We ran r2SCAN+rVV10 on rutile TiO2 ((111) film strained to 50% of the lattice mismatch with WO2, space group C2/c, ideal rutile axes with a ≤ b) (remark: this method missed its lab check; r2SCAN+rVV10 missed a lab check of how strain shifts anatase's soft mode; undoped rutile TiO2 comes out much too soft) and found that its ω_soft (E ∥ a) is 105 cm-1, its soft TO mode frequency for E ∥ b is 105 cm-1, its c-axis soft-mode frequency is 87 cm-1, its soft-mode dielectric strength normalised to the sum over all polar phonons (E ∥ a) is 0.27, its fraction of the b-axis ionic permittivity due to the soft mode is 0.27 and its relative weight of the soft mode in the phonon part of the permittivity (E ∥ c) is 0.40.
We ran PBEsol on Y-substituted rutile TiO2 (8-f.u. supercell, 2 Y_Ti, 1 oxygen vacancy) (film orientation: (101), in-plane lattice: clamped to RuO2, space group: P1, configuration: lowest in energy found, axes: ideal rutile cell) (remark: the same calculation in r2SCAN+rVV10 missed its lab check; the rutile cell is partly reconstructed; the cell is polar, so this may be a frozen ferroelectric's response; r2SCAN+rVV10 missed a lab check of how strain shifts anatase's soft mode; undoped rutile TiO2 comes out much too soft) and found that its ω_soft (E ∥ a) is 85 cm-1, its soft TO mode frequency for E ∥ b is 85 cm-1, its c-axis soft-mode frequency is 85 cm-1, its soft-mode dielectric strength normalised to the sum over all polar phonons (E ∥ a) is 0.12, its fraction of the b-axis ionic permittivity due to the soft mode is 0.17 and its relative weight of the soft mode in the phonon part of the permittivity (E ∥ c) is 0.41.
When Ti-site co-substituted SrTiO3 perovskite (1 Al + 1 Ta, 4-f.u. cell) (most favorable arrangement found, cell and ions relaxed, space group P4/m, referred to pseudo-cubic axes a ≤ b ≤ c) is calculated with r2SCAN+rVV10 (remark: this method missed its lab check; omits the quantum motion that keeps real SrTiO3 non-polar), the ω_soft (E ∥ a) is 104 cm-1, the soft TO mode frequency for E ∥ b is 104 cm-1, the c-axis soft-mode frequency is 83 cm-1, the soft-mode dielectric strength normalised to the sum over all polar phonons (E ∥ a) is 0.11, the fraction of the b-axis ionic permittivity due to the soft mode is 0.11 and the relative weight of the soft mode in the phonon part of the permittivity (E ∥ c) is 0.89.
When perovskite-structured NaTaO3 ((001) film at +3% biaxial strain, space group Cc, pseudocubic axes a ≤ b) is calculated with r2SCAN+rVV10 (remark: this method missed its lab check; the cell is polar, so this may be a frozen ferroelectric's response; r2SCAN+rVV10 missed a lab check of how strain shifts anatase's soft mode; the soft mode is very sensitive to the pseudopotentials), the ω_soft (E ∥ a) is 75 cm-1, the soft TO mode frequency for E ∥ b is 75 cm-1, the c-axis soft-mode frequency is 56 cm-1, the soft-mode dielectric strength normalised to the sum over all polar phonons (E ∥ a) is 0.42, the fraction of the b-axis ionic permittivity due to the soft mode is 0.45 and the relative weight of the soft mode in the phonon part of the permittivity (E ∥ c) is 0.13.
We ran r2SCAN+rVV10 on rutile TiO2 ((110) film strained 25% of the way to the lattice of RuO2, space group Cmmm, the ideal rutile cell's axes a ≤ b) (remark: this method missed its lab check; functionals disagree on whether it's polar; its symmetry isn't settled; r2SCAN+rVV10 missed a lab check of how strain shifts anatase's soft mode; undoped rutile TiO2 comes out much too soft) and found that its ω_soft (E ∥ a) is 88 cm-1, its soft TO mode frequency for E ∥ b is 88 cm-1, its c-axis soft-mode frequency is 57 cm-1, its soft-mode dielectric strength normalised to the sum over all polar phonons (E ∥ a) is 0.59, its fraction of the b-axis ionic permittivity due to the soft mode is 0.59 and its relative weight of the soft mode in the phonon part of the permittivity (E ∥ c) is 0.61.
When Ti-site-substituted SrTiO3 in the perovskite structure (1 Zr per 4 f.u.) (strained (001) film lattice-matched in plane to SrRuO3, P1 space group, indexed on the pseudocubic cell with a ≤ b) is calculated with PBEsol (remark: the same calculation in r2SCAN+rVV10 missed its lab check; functionals give different space groups; for one orientation of the dopants; the cell is polar, so this may be a frozen ferroelectric's response; r2SCAN+rVV10 missed a lab check of how strain shifts anatase's soft mode; omits the quantum motion that keeps real SrTiO3 non-polar), the ω_soft (E ∥ a) is 32 cm-1, the soft TO mode frequency for E ∥ b is 32 cm-1, the c-axis soft-mode frequency is 159 cm-1, the soft-mode dielectric strength normalised to the sum over all polar phonons (E ∥ a) is 0.26, the fraction of the b-axis ionic permittivity due to the soft mode is 0.28 and the relative weight of the soft mode in the phonon part of the permittivity (E ∥ c) is 0.31.
When perovskite SrTiO3 with 1 substitutional Sr_Ti and 1 V_O in 8 formula units (stress-free P1 cell, most stable ordering found, pseudocubic frame with a ≤ b ≤ c) is calculated with LDA (remark: the same calculation in r2SCAN+rVV10 missed its lab check; the cell is polar, so this may be a frozen ferroelectric's response; omits the quantum motion that keeps real SrTiO3 non-polar), the ω_soft (E ∥ a) is 250 cm-1, the soft TO mode frequency for E ∥ b is 122 cm-1, the c-axis soft-mode frequency is 177 cm-1, the soft-mode dielectric strength normalised to the sum over all polar phonons (E ∥ a) is 0.10, the fraction of the b-axis ionic permittivity due to the soft mode is 0.16 and the relative weight of the soft mode in the phonon part of the permittivity (E ∥ c) is 0.14.
When rutile TiO2 with 1 Si for Ti in 8 formula units ((110) film clamped to the lattice of RuO2, space group P1, the ideal rutile cell's axes a ≤ b) is calculated with r2SCAN+rVV10 (remark: this method missed its lab check; for one orientation of the dopants; the cell is polar, so this may be a frozen ferroelectric's response; r2SCAN+rVV10 missed a lab check of how strain shifts anatase's soft mode; undoped rutile TiO2 comes out much too soft), the ω_soft (E ∥ a) is 66 cm-1, the soft TO mode frequency for E ∥ b is 30 cm-1, the c-axis soft-mode frequency is 30 cm-1, the soft-mode dielectric strength normalised to the sum over all polar phonons (E ∥ a) is 0.15, the fraction of the b-axis ionic permittivity due to the soft mode is 0.21 and the relative weight of the soft mode in the phonon part of the permittivity (E ∥ c) is 0.21.
When rutile TiO2 ((111) film at +3% biaxial strain, space group Cc, the ideal rutile cell's axes a ≤ b) is calculated with LDA (remark: the same calculation in r2SCAN+rVV10 missed its lab check; functionals disagree on how polar it is; the cell is polar, so this may be a frozen ferroelectric's response; r2SCAN+rVV10 missed a lab check of how strain shifts anatase's soft mode; undoped rutile TiO2 comes out much too soft), the ω_soft (E ∥ a) is 69 cm-1, the soft TO mode frequency for E ∥ b is 69 cm-1, the c-axis soft-mode frequency is 47 cm-1, the soft-mode dielectric strength normalised to the sum over all polar phonons (E ∥ a) is 0.56, the fraction of the b-axis ionic permittivity due to the soft mode is 0.56 and the relative weight of the soft mode in the phonon part of the permittivity (E ∥ c) is 0.18.
We ran LDA on the Ruddlesden-Popper phase Ca2HfO4 (stress-free, space group Pbca, the ideal Ruddlesden-Popper cell's axes a ≤ b) (remark: the same calculation in r2SCAN+rVV10 missed its lab check) and found that its ω_soft (E ∥ a) is 95 cm-1, its soft TO mode frequency for E ∥ b is 95 cm-1, its c-axis soft-mode frequency is 186 cm-1, its soft-mode dielectric strength normalised to the sum over all polar phonons (E ∥ a) is 0.12, its fraction of the b-axis ionic permittivity due to the soft mode is 0.12 and its relative weight of the soft mode in the phonon part of the permittivity (E ∥ c) is 0.23.
When SrTiO3 (perovskite, 4 f.u. cell, 1 La in place of Sr, 1 Al in place of Ti) (lowest arrangement found, (110) film at -2% biaxial strain, space group Pm, pseudocubic axes a ≤ b) is calculated with PBEsol (remark: the same calculation in r2SCAN+rVV10 missed its lab check; for one orientation of the dopants; the cell is polar, so this may be a frozen ferroelectric's response; its symmetry isn't settled; r2SCAN+rVV10 missed a lab check of how strain shifts anatase's soft mode; omits the quantum motion that keeps real SrTiO3 non-polar), the ω_soft (E ∥ a) is 21 cm-1, the soft TO mode frequency for E ∥ b is 21 cm-1, the c-axis soft-mode frequency is 169 cm-1, the soft-mode dielectric strength normalised to the sum over all polar phonons (E ∥ a) is 0.10, the fraction of the b-axis ionic permittivity due to the soft mode is 0.10 and the relative weight of the soft mode in the phonon part of the permittivity (E ∥ c) is 0.33.
When anatase TiO2 co-doped with 2 Sc and 1 W on Ti sites per 8 formula units (lowest-energy configuration found, zero stress, space group P1, axes of the ideal anatase cell with a ≤ b) is calculated with PBEsol (remark: the same calculation in r2SCAN+rVV10 missed its lab check; functionals disagree on whether it's polar; the cell is polar, so this may be a frozen ferroelectric's response), the ω_soft (E ∥ a) is 44 cm-1, the soft TO mode frequency for E ∥ b is 50 cm-1, the c-axis soft-mode frequency is 305 cm-1, the soft-mode dielectric strength normalised to the sum over all polar phonons (E ∥ a) is 0.47, the fraction of the b-axis ionic permittivity due to the soft mode is 0.37 and the relative weight of the soft mode in the phonon part of the permittivity (E ∥ c) is 0.15.